Simulation summary

According to HISS, Al2 Ni1 Ru2 in I4mm has a density of states within about 0.4 eV of the Fermi energy of 0.568 states/eV per atom.
According to r2SCAN, Cu2 Ni1 O4 Zr1 in P2/m has a highest spin magnetic moment among all atomic sites of 1.651 μ_B.
According to SevenNet-l3i5 (machine-learned potential), dolomite-type SrMgC$_{2}$O$_{6}$ (under biaxial strain of -1% in the (0001) plane) has a strain energy of 1.350 meV atom⁻¹ and an average in-plane normal stress (+ tensile, − compressive) of -1.823 GPa.
At the r2SCAN level, In1 Mo1 Nb6 in Pm-3 shows a λ$_{e}$-ph of 0.488 and an electronic mean free path ℓ at 300 K of 3.135 nm.
At the HSE06 level, Au1 Hf4 N2 Zn1 in P-6m2 (remark: doubtful: the k-mesh, or the interpolation on it, may be too coarse) shows a density of states within about 0.2 eV of the Fermi energy of 0.330 states/eV per atom.
At the r2SCAN level, Ba2SrBi2 in P-3m1 shows an orientationally averaged effective hole mass (harmonic average) of 0.224 m_e.
According to PBEsol, Cu1 Ru1 Sn1 in P4/nmm has a lowest ω$_{opt}$(Γ) (< 0 if imaginary) of 72.19 cm⁻¹.
At the LDA level, NaTlTeSe4 in Cm shows a formation enthalpy of -0.31 eV atom⁻¹.